Computed values

rhenium at the coincidence-lattice interface of molybdenum (110) with the (0001) face of β-phase Si₃N₄, interfacial solute density of one atom per 1.05 nm², 15:2 surface cells in coincidence at 19.5°, Si₃N₄ side strained by 3.6% and 1.5% | DFT (PBEsol) (remark: the same calculation in r2SCAN missed its lab check; an idealized interface, with no sites tried inside the Si3N4; the fracture surfaces are metastable; the parted face has a broken bond, near which the guest sits; includes a transfer of charge that parted faces wouldn't have) | ΔW_sep per solute atom (Rice-Wang), solute on the Si₃N₄ fracture surface, negative for embrittlement: 0.89 eV